Computed values

crystal, space group, system, functional, calculated band gap [eV]
Al2Ti6C, -, "thin (111)-oriented layer, thickness: approx. 14 Å, indexing: ordered cell", SOGGA, 0.00
SiSe, Cmc21, -, r²SCAN+D4, 0.62
Ir8Nb, I4/mmm, "(110)-oriented surface, 17.4 Å thick", LDA, 0.00
CuTiZr2, P4/mmm, "(110)-oriented surface, 6.5 Å thick", HSE06, 0.00
Al2Ti8C3NO2, Cm, -, r²SCAN+rVV10, 0.00
Hf5Se4, I4/m, -, HSE06, 0.00
ordered Mn3Si0.5Ge1.5, R3m, -, r2SCAN, 0.00
BiIrP, P21/c, "(001)-oriented surface, 5.9 Å thick", HSE06, 0.00